An O atom (neighbours Ga at 1.93 Å (which has 4 O), Zn at 2.04 Å (4 O), In at 2.07 Å (5 O), In at 2.45 Å (3 O); 3.47 Å from the defect) at an O vacancy holding one H (charge -1; as H on metal; the missing O was bonded to 1 Ga and 2 Zn; nearest metals Ga at 1.8 Å, Zn at 2.1 Å, In at 2.5 Å, Zn at 3.0 Å and Zn at 3.4 Å) in amorphous-phase InGaZnO₄ was studied in r2SCAN (remark: such values missed their lab check; a learned potential made the glass; metals trap two of the electrons, and in HSE06 such forms are almost never as stable as charge +1; includes a lasting rearrangement of the glass), where its quadrupole coupling C_Q of ¹⁷O equals -2.14 MHz and its field-gradient asymmetry η equals 0.68.